First-principles data

With rev-vdW-DF2//r²SCAN+rVV10, we obtain for bis(2,4-dimethylpentadienyl)ruthenium adsorbed on a full inhibitor layer of (dimethylamino)trimethylsilane (bound by SiMe3(NMe2) + H* → SiC3H9* + C2H7N; 2.8 per nm²) on amorphous SiO2 with 4.1×10¹⁴ OH/cm² (cell footprint 1.45 nm²) (remark: not checked against measurements; one patch of a glass that a learned potential made; the slab has a lower form) a molecular adsorption energy (negative if bound) of -0.52 eV. With rev-vdW-DF2//r²SCAN+rVV10, we obtain for tris(dimethylamino)silane adsorbed on a full inhibitor layer of aniline (bound by aniline → C6H6N* + ½ H2; 1.9 per nm²), less one molecule per cell, on bare Ru(0001) (1.57 nm² cell) (remark: not checked against measurements) a molecular adsorption energy (negative if bound) of -1.09 eV. Calculations on tricarbonyl(trimethylenemethane)ruthenium adsorbed on a full inhibitor layer of hexafluoroacetylacetone (enol) (bound by Hhfac + NH2* → C5HO2F6* + NH3; 1.7 per nm²), less one molecule per cell, on amorphous Si3N4 with 4.3 NH2 and 4.3 NH per 100 Å² of surface (cell footprint 1.16 nm²) with HSE06-D3(BJ)//r²SCAN+rVV10 (remark: not checked against measurements; one patch of a glass that a learned potential made; the slab has a lower form) yield a molecular adsorption energy (negative if bound) of -0.82 eV. Calculations on (ethylcyclopentadienyl)(pyrrolyl)ruthenium adsorbed on hydroxylated (-111) surface of monoclinic ZrO2, with 4.5 bridging OH groups per nm² (cell footprint 1.33 nm²) with r²SCAN+rVV10 (remark: not checked against measurements) yield a molecular adsorption energy (negative if bound) of -1.67 eV.